| crystal | space group | case | functional | result |
|---|---|---|---|---|
| Ac2CdBr8 | C2/m | - | DFT-HSE06 | calculated monolayer band gap 4.45 eV |
| tetragonal In2Cu4TiSc(101) surface | P4/mmm, #123 | top layer half a plane of In, then Cu | DFT-r2SCAN | work function φ 4.52 eV |